Simulation summary

In3PAsSb (#8) | WC (remark: doubtful: it includes the strain energy of another functional's geometry) | formation energy -0.15 eV/atom